Simulation summary

r²SCAN molecular dynamics run on bare zinc-blende ZnS(110), recoil ejection of S from the surface, S sitting 2.05 Å below the top atom, 4-fold coordinated to substrate Zn, one run after a 10.14 eV kick straight out along the normal, lateral cell area 1.22 nm², 0 K finished: instantaneous restoring force experienced by S at time 72.05 fs = 0.55 eV/Å, instantaneous restoring force experienced by S at time 85.91 fs = 0.46 eV/Å, instantaneous restoring force experienced by S at time 103.64 fs = 0.44 eV/Å, instantaneous restoring force experienced by S at time 122.66 fs = 0.40 eV/Å, instantaneous restoring force experienced by S at time 139.52 fs = 0.31 eV/Å, instantaneous restoring force experienced by S at time 160.83 fs = 0.24 eV/Å